Computed values

Formula; Case; Functional; Remark; Free-surface segregation energy from its most stable form, off the lattice sites beside an empty Al site, in bulk Al (negative if bound) (solute at its most stable site on either fracture surface) [eV]
F in fcc Al at the Σ = 11 symmetric tilt boundary, GB plane (113), rotation axis [1-10]; solute coverage of one atom per 0.93 nm²; r2SCAN; not checked against measurements; -1.97